Calculated properties

At the RPBE//r2SCAN+rVV10 level, the ligand transfer O* + CF4 → O-CF3* + F*, which hands F to a top Y atom (originally bonded to 5 O) on bare bixbyite-type Y₂O₃(111) (1.94 nm^2 surface supercell) (remark: not checked against measurements; the ligand ends on another atom) shows a reaction energy referenced to the separated reactants of -2.52 eV.
According to PBEsol on r2SCAN+rVV10 geometries, a polar tetragonal (P4mm) PbTiO₃(001) slab between the (001) faces of two short-circuited chromium electrodes (16 cation planes thick, ending in TiO2 below and PbO above, bcc Cr strained to fit the film, abrupt single-domain model, polarized away from the top interface) (remark: the same calculation in HSE06 missed its lab check; sensitive to the k-mesh; carriers spilled into the film in r2SCAN+rVV10, so barriers and fields reflect a pinned band edge, not the interface) has a φBn at the interface where P points from the electrode into the film of -0.11 eV, an EC − EF at the interface that the polarisation points towards of -0.20 eV, an EF − EV at the interface that the polarisation points away from of 1.78 eV and a p-type Schottky barrier with polarisation pointing towards the interface of 1.87 eV.
At the RPBE level, a N-on-B antisite defect paired with a Mg substitutional on B in hexagonal BN (at the measured lattice, charge 0, C1 symmetry, atom: the defect's N, with 3 N as neighbours) shows an ωE (stiffest axis, all other atoms clamped) of 1076 cm-1.
At the HSE06 on r2SCAN geometries level, (111) cleavage of ZnSe (No. 216) (stepped fracture surface, in-plane cell vectors of 8.02 and 8.02 Å at 60° to each other) (remark: not checked against measurements; may depend on the slab's thickness) shows a relaxed cleavage energy (sum over both faces, most stable structure found in r2SCAN) of 1.113 J/m2.
At the LC-ωPBE-D3(BJ)/SMD//B3LYP-D4 level, the reaction of S(O)₂(OH)(OOH) with Si(GeH₃)₄ in water to give H₂SO₄ and Si(GeH₃)₃(OGeH₃) (1 M undissociated species in pure water, implicit solvent only) (remark: checked against only a few measurements) shows a Gibbs free energy of reaction at 25 °C of -417.8 kJ mol⁻¹.
According to DFT-HSE06, a vacant Si site paired with a S substitutional on C in 4H-SiC (No. 186) (4H polytype, charge 0, spin 1, on the hexagonal site of C and the hexagonal site of Si, about Cs symmetry, nucleus: Si with 4 C at 1.83 to 1.90 Å, 1.83 Å from the atom with the most spin, mean of 2 alike) (remark: the isotropic part lacks core polarization) has a ²⁹Si principal hyperfine coupling constant (smallest in magnitude) of 13.1 MHz, an intermediate-magnitude principal value of the ²⁹Si hyperfine tensor of 13.4 MHz and a ²⁹Si A-tensor eigenvalue of greatest magnitude of 13.6 MHz.
According to DFT-HSE06, vanadium at an interstitial site in diamond-cubic Ge (at the measured lattice, charge +1, spin 2, about Td symmetry, nucleus: Ge with 4 Ge at 2.45 to 2.51 Å and 1 V at 2.85 Å, 2.85 Å from the atom with the most spin, mean of 6 alike) (remark: a mean over unlike nuclei or directions; the isotropic part lacks core polarization) has an isotropic component of the germanium-73 hyperfine tensor of 0.19 MHz and a ⁷³Ge axial hyperfine parameter b (defined by A∥ = a + 2b) of -0.87 MHz.
According to rev-vdW-DF2, MoH2Cp2 adsorbed on Si-terminated tetragonal MoSi2(112) precovered with 3.0 (Cp) per nm² (cell cross-section 1.65 nm^2) (remark: this method missed its lab check on clean surfaces; the search may have missed a lower arrangement of the layer) has an adsorption energy E_ads (negative = bound) of -0.90 eV.
At the DFT-r2SCAN level, a Zn atom (bonded to 4 O; 3.87 Å from the defect) at an O vacancy with two H 4.3 Å away (charge 0; as two H on metals; the missing O was bonded to 4 In; the metals nearest to the vacant site are In at 2.2 Å, In at 2.7 Å, In at 2.7 Å, In at 2.9 Å and Zn at 3.0 Å) in amorphous In-Zn oxide (In:Zn = 1:2) (remark: such values missed their lab check; a learned potential made the glass; includes a lasting rearrangement of the glass) shows a zinc-67 quadrupolar coupling C_Q of 21.9 MHz and a quadrupole asymmetry parameter η of 0.83.
According to HISS, missing O atom with S added, near the boundary of amorphous La₂O₃ on amorphous SiO₂ (1.8 angstroms inside the La₂O₃ (amorphous) from interface 1) (remark: one site in one model; one charge is only metastable; the glass itself may hold the carrier; the defect moves or rebonds away from this site; includes a wider rearrangement of the stack; its depth differs with its charge; the same calculation in HSE06 missed its lab check) has a (0/-1) charge transition level above the a-La₂O₃ VBM of 5.70 eV.
At the LAK on r2SCAN geometries level, BAs (F-43m) with 3.12% of the As atoms replaced by Te (1.1×10²¹ cm⁻³) (without spin-orbit coupling, periodic arrangement of neutral dopant atoms, undoped bulk r2SCAN cell dimensions) (remark: not checked against measurements) shows a dopant-induced shift of the lowest CBM sublevel of -0.123 eV, a lowest-sublevel spectral weight of the split conduction band minimum (CBM) of 74 %, a doping-induced shift of the second-lowest level of the split conduction band edge of -0.041 eV and an unfolded spectral weight of the second-lowest component of the split conduction band minimum of 25 %.
At the ωB97M-V/C-PCM//B3LYP-D4 level, acidic Ti–O hydrolysis (cluster: Ti(OH)₂F-OTi(OH)₃, model for: TiO₂, etchant: aq. H₃O⁺) (microsolvated by 3 additional H2O, c(etchant) = 1 mol/L, bond hydrolysis) (remark: this method missed its lab check; the metal has fewer neighbors than in many solids, so may react far more easily than its film; the metal may hold too few waters; ωB97M-V's barriers on metals are below measured ones; forms with a further bridge, which can be much lower, were left out) shows a Gibbs free energy of activation ΔG‡ at 25 °C for the greatest climb from the reactants or any previously reached minimum of 58.3 kJ mol⁻¹ and a log10 of the pseudo-first-order Eyring rate constant per bond in s⁻¹ at 25 °C and 1 mol/L etchant of 2.6.
According to DFT-HSE06, a vacant As site paired with a Ga-on-As antisite defect in zinc-blende GaAs (q = +2, S = 1/2, approximate Cs symmetry) (remark: probably depends on the cell's size) has a net unpaired spin on all arsenic atoms combined of 0.41 electrons and a net unpaired spin on all gallium atoms combined of 0.59 electrons.
According to RPBE on r2SCAN geometries, a Cr substitutional on Nb in NbN (No. 187) (chemical-potential range limited by precipitation of the pure elements or by vacancies forming spontaneously, without other compounds as competing phases) (remark: not checked against measurements) has a solution energy of Cr under Nb-rich conditions, relative to bulk Cr of 1.81 eV and a solution energy of Cr under N-rich conditions, relative to bulk Cr of -0.10 eV.
According to r2SCAN ΔSCF on r2SCAN+rVV10 geometries, a C atom (in C2H5Zn; bonded to 3 H and C) of the adsorbed product of the step N-H* + ZnEt2 → N-ZnEt* + C2H6 on (101̄0)-oriented AlN whose outermost Al atoms each carry one NH₂ and whose outermost N atoms each carry one H (at a coverage of 1.08/nm²) (remark: not checked against measurements; the product may have lower forms) has a core-level C 1s binding-energy shift relative to C bonded to 3 H and C in gaseous ZnEt2 of -1.19 eV, an initial-state part of the C 1s shift (relative to C bonded to 3 H and C in gaseous ZnEt2) of -0.18 eV and a ΔBE_fs of C 1s referenced to C bonded to 3 H and C in gaseous ZnEt2 of -1.01 eV.
At the DFT-r2SCAN level, GaN (P63mc) with In on 2.78% of the Ga sites (1.2×10²¹ cm⁻³) (periodic array of neutral dopants, at the undoped r2SCAN lattice, site symmetry 3m) (remark: not checked against measurements) shows a mean nearest-neighbour distance of indium of 2.098 angstrom, a minimum nearest-neighbor bond length d_min of In of 2.094 angstrom, a longest In nearest-neighbor bond length of 2.108 angstrom, an In displacement from the substitutional site of 0.01 angstrom and a mean nearest-neighbour distance at the substitution site in the pristine host of 1.948 angstrom.